a-WO3 vs. a-SiO2 substrate pair (the former modeling W native oxide with 4.1 OH/nm², the latter with 4.1 OH/nm²), initial uptake of HfCl4 with no inhibitor, precursor at 10 Pa by transition-state theory on ωB97M-V//r2SCAN+rVV10 (no better than guessing on published processes) (remark: r2SCAN+rVV10 missed its lab check on sticking probabilities; first steps on ideal surfaces, not a film's selectivity; one patch of a glass that a learned potential made; the slab has a lower form; this approach missed its lab check on selectivity) => log₁₀ of the uptake-rate ratio of oxidized W to SiO2 at 150 °C 0.0, log₁₀ of the uptake-rate ratio of oxidized W to SiO2 at 250 °C 0.0, log₁₀ of the uptake-rate ratio of oxidized W to SiO2 at 350 °C 0.0